{"compound": "MoO2(NH3)Cl2* rearrangement to MoO2(HCl)(NH2)Cl* over Mo/N-terminated β-Mo2N(001)", "method": "rev-vdW-DF2", "remark": "this method puts whole depositions too far uphill", "reaction energy (each species adsorbed separately) [eV]": 1.26}
{"compound": "bare Co(0001)", "system": "Br atom (bonded to 3 Co of the surface) of reacted HBr (split into Br (on Co) and H (on Co)), coverage 1.19 per nm²", "method": "r2SCAN ΔSCF on r2SCAN+rVV10 geometries", "remark": "other products may be lower", "core-level Br 3d5/2 binding energy (from the Fermi level, calibrated to one measured line) [eV]": 69.02}
{"compound": "indium gallium zinc oxide", "space_group": "P2/m, No. 10", "system": "point defect Zn(In), ordered cation arrangement, at the In site with 6 O nearest neighbours, mean distance 2.19 Å, net magnetization 2 μB in charge state +1 and 1 μB in charge state 0", "method": "HSE", "mass-weighted displacement ΔQ between the charge states (+1/0) [amu^½ Å]": 2.57, "largest displacement of an atom between the charge states (+1/0) [Å]": 0.11}
{"compound": "amorphous Ga2O3", "system": "O atom (of a hydroxyl; neighbours Ga at 2.01 Å (which has 5 O), Ga at 2.07 Å (5 O); H at 0.974 Å; 0.97 Å from the defect) at interstitial H (charge +1; as a hydroxyl; nearest metals Ga at 2.5 Å, Ga at 2.6 Å, Ga at 2.6 Å, Ga at 3.2 Å and Ga at 3.3 Å)", "method": "r2SCAN with a full core hole", "remark": "such values missed their lab check; a learned potential made the glass", "shift of the onset of the O K-edge absorption (relative to the same atom without the defect) [eV]": 1.40, "shift of the centroid of the O K-edge absorption (relative to the same atom without the defect) [eV]": 0.60}
{"compound": "polar orthorhombic (Pca21) HfO2 with In on 3.12% of the cation sites and Ta on 3.12% of the cation sites", "system": "stress-free, one quasi-random Hf30InTaO64 cell", "method": "r²SCAN", "remark": "not checked against measurements", "lattice constant a [Å]": 5.249, "lattice constant b [Å]": 5.028, "lattice constant c [Å]": 5.060}
{"compound": "initially clean monoclinic ZrO2(-111) with 0.8 HBr per nm² adsorbed", "system": "surface area of 1.33 nm² per cell", "method": "r2SCAN+rVV10", "number of broken back bonds in the cell": 0.0}
{"compound": "rearranged form of amorphous SiO2 with OH", "system": "recoil ejection of H from the surface, one trajectory with 7.065 eV imparted along the outward normal to the topmost atom, H, held to the surface by 1 H-O bond, 1.45 nm² surface cell at 0 K", "method": "r2SCAN molecular dynamics", "remark": "a learned potential made the glass", "force pulling the H back (at 1.51 fs) [eV/Å]": 4.70, "force pulling the H back (at 3.28 fs) [eV/Å]": 5.38, "force pulling the H back (at 6.06 fs) [eV/Å]": 2.43, "force pulling the H back (at 11.09 fs) [eV/Å]": 0.56, "force pulling the H back (at 18.79 fs) [eV/Å]": 0.07}
{"compound": "metallic rhodium", "space_group": "Fm-3m, No. 225", "system": "bound vacancy–carbon pair, C adjacent to 5 Rh", "method": "RPBE on rescaled r2SCAN geometries", "remark": "not checked against measurements", "binding energy of interstitial C to the vacancy (positive if they attract, without zero-point energy) [eV]": 0.42, "binding energy of interstitial C to the vacancy (positive if they attract, with zero-point energy from r2SCAN) [eV]": 0.43}
{"compound": "rock-salt lutetium monosulfide", "space_group": "Fm-3m, No. 225", "system": "single-crystalline, (001) top surface, in-plane current with I ⟂ [110], specularity parameter p = 0 at all surfaces", "method": "r2SCAN + a Boltzmann size-effect model", "remark": "not checked against measurements; its bulk resistivity comes from a calculation that missed its lab check; the phonons aren't converged", "thin-film resistivity at 295 K (5 nm thick) [μΩ cm]": 32.2, "thin-film resistivity at 295 K (10 nm thick) [μΩ cm]": 29.1, "thin-film resistivity at 295 K (20 nm thick) [μΩ cm]": 27.6}
{"compound": "hcp Ru(0001)/7 N atoms per nm²/hcp Ru(0001) junction", "system": "bottom-to-top order, close-packed directions parallel", "method": "r2SCAN + Landauer transport", "remark": "this method missed its lab check on sharp joins of pure metals; an idealized interface", "specific resistance [fΩ m²]": 0.572, "mean electron reflection probability [%]": 49.3, "Landauer conductance per area [×10¹⁵ S/m²]": 0.8610}
{"compound": "TiAlN2", "space_group": "I41/amd", "system": "O trapped at a vacancy of Ti, O next to 1 N and 1 Al, one Al atom moved from its own site to a site of Ti, host N displaced off the lattice sites, including the vacancy's formation, O taken from H2O with release of H2, removed Ti referred to the pure element", "method": "r²SCAN", "remark": "not checked against measurements; a site further from the vacancy may bind it more", "solution energy (without zero-point energy) [eV]": 5.28, "solution energy (with zero-point energy) [eV]": 5.07}
{"compound": "first transition state in the aqueous cleavage of the Si-Ge bond of Si(OSiH3)(GeH3)2-GeH3 (a cluster model of SiGe under its native oxide) by OH⁻", "system": "3 further explicit waters, etchant at 1 mol/L, associative path; at this point: Si-O forms and H transfer", "method": "B3LYP-D4/C-PCM", "Si-Ge distance (bond to the leaving group) [Å]": 2.385, "magnitude of the imaginary frequency [cm-1]": 770, "Si-O distance (forming bond) [Å]": 2.714, "angle between the forming bond and the bond to the leaving group [degrees]": 74}